Within rev-vdW-DF2, an ordered monolayer of the phosphonic acid C11H25O3P (R-PO(OH)2 → RPO3H* + H*, R = undecyl, H* on a surface anion) on clean monoclinic HfO2(-111) (remark: this kind of calculation missed its lab check; at one density or more, a proton has passed between the heads, so the equation gives their average form; at one density or more, protons moved, so the layer isn't quite the equation's product) is found to have a surface density that minimises the energy per molecule, of the two values 2.29 and 4.58 of 2.29 molecules/nm².
An ordered monolayer of the carboxylic acid C13H23F3O2 (R-COOH → RCOO* + ½ H2, R = 12,12,12-trifluorododecyl) on bare Cu(111) substrate was studied in optB88-vdW on rev-vdW-DF2 geometries (remark: this kind of calculation missed its lab check), where its molecular areal density of lowest energy per molecule (candidates 3.04, 3.64 and 4.55) equals 4.55 molecules/nm².
Within r2SCAN+rVV10 on rev-vdW-DF2 geometries, an ordered monolayer of the alkyne C20H38 (R-C≡CH → RCC* + ½ H2, R = octadecyl) on bare Ru(0001) substrate (remark: this kind of calculation missed its lab check) is found to have a molecular areal density of lowest energy per molecule (candidates 3.97, 4.54 and 5.29) of 3.97 molecules/nm².
Within optB88-vdW on rev-vdW-DF2 geometries, an ordered monolayer of the phosphonic acid C11H25O3P (R-PO(OH)2 → RPO3H* + ½ H2, R = undecyl) on bare Mo(110) substrate (remark: this kind of calculation missed its lab check) is found to have a molecular areal density of lowest energy per molecule (candidates 3.58, 4.09 and 4.77) of 4.77 molecules/nm².
An ordered monolayer of the phosphonic acid C6H6F9O3P (R-PO(OH)2 → RPO3H* + ½ H2, R = 1H,1H,2H,2H-perfluorohexyl) on bare W(110) substrate was studied in r2SCAN+rVV10 on rev-vdW-DF2 geometries (remark: this kind of calculation missed its lab check), where its molecular areal density of lowest energy per molecule (candidates 2.36, 2.83 and 3.54) equals 3.54 molecules/nm².
An ordered monolayer of the phosphonic acid C6H6F9O3P (R-PO(OH)2 → RPO3H* + H*, R = 1H,1H,2H,2H-perfluorohexyl, H* on a surface anion) on clean Cu2O(111) surface was studied in optB88-vdW on rev-vdW-DF2 geometries (remark: this kind of calculation missed its lab check; a non-stoichiometric surface may be more stable; at one density or more, includes a rearrangement of the surface; at one density or more, a proton has passed between the heads, so the equation gives their average form; at one density or more, protons moved, so the layer isn't quite the equation's product), where its molecular areal density of lowest energy per molecule (candidates 1.61, 2.15 and 3.23) equals 2.15 molecules/nm².
An ordered monolayer of the thiol C12H23F3S (R-SH → RS* + H*, R = 12,12,12-trifluorododecyl, H* on a surface anion) on clean monoclinic WO3(001) was studied in optB88-vdW on rev-vdW-DF2 geometries (remark: this kind of calculation missed its lab check; at one density or more, protons moved, so the layer isn't quite the equation's product), where its surface density that minimises the energy per molecule, of the two values 1.84 and 3.69 equals 3.69 molecules/nm².
Within optB88-vdW on rev-vdW-DF2 geometries, an ordered monolayer of the phosphonic acid C11H25O3P (R-PO(OH)2 → RPO3H* + ½ H2, R = undecyl) on bare Co(0001) substrate (remark: this kind of calculation missed its lab check) is found to have a molecular areal density of lowest energy per molecule (candidates 3.17, 3.81 and 4.76) of 4.76 molecules/nm².
An ordered monolayer of the thiol C8H18S (R-SH → RS* + H*, R = octyl, H* on a surface anion) on clean monoclinic ZrO2(-111) was studied in optB88-vdW on rev-vdW-DF2 geometries (remark: this kind of calculation missed its lab check; at one density or more, protons moved, so the layer isn't quite the equation's product), where its surface density that minimises the energy per molecule, of the two values 2.25 and 4.51 equals 2.25 molecules/nm².
An ordered monolayer of the alcohol C8H18O (R-OH → RO* + H*, R = octyl, H* on a surface anion) on bare anatase TiO2(101) was studied in optB88-vdW on rev-vdW-DF2 geometries (remark: this kind of calculation missed its lab check; at one density or more, protons moved, so the layer isn't quite the equation's product), where its molecular areal density of lowest energy per molecule (candidates 2.58, 3.45 and 5.17) equals 5.17 molecules/nm².
Within rev-vdW-DF2, an ordered monolayer of the aminosilane C12H29NSi (O-H* + R-SiMe2(NMe2) → O-SiMe2R* + HNMe2, R = octyl) on OH-covered (0001) face of α-Al2O3 bearing 15.3 bridging OH groups per square nanometre (remark: this kind of calculation missed its lab check) is found to have a molecular areal density of lowest energy per molecule (candidates 2.04, 2.56 and 3.41) of 2.56 molecules/nm².
An ordered monolayer of the thiol C6HF5S (R-SH → RS* + ½ H2, R = pentafluorophenyl) on bare Au(111) substrate was studied in r2SCAN+rVV10 on rev-vdW-DF2 geometries (remark: this kind of calculation missed its lab check; without the metal adatoms that real thiolates bind; without the herringbone reconstruction), where its molecular areal density of lowest energy per molecule (candidates 2.75, 3.43 and 3.92) equals 3.43 molecules/nm².